DFT results

Cl2 bound to hydroxylated monoclinic ZrO2(-111), areal density of bridging OH 4.5/nm², coverage 0.75 per nm², reacted: split into Cl (on Zr) and OHCl (with OH from the surface, on Zr), 1 Cl-Cl bond opened by RPBE-D3//r2SCAN+rVV10 (remark: not checked against measurements; other products may be lower) → reactive adsorption energy from the gas (negative if exothermic) -0.77 eV
Zr(NEtMe)4 adsorbed on TiN(111), with a full layer of O in the places of the next N, and H on one O in three, coverage 0.62 per nm², reacted: ZrC12H35N4 (with H3 from the surface, on O) by rev-vdW-DF2 (remark: not checked against measurements; an idealized termination; other products may be lower) → reactive adsorption energy from the gas (negative if exothermic) -3.02 eV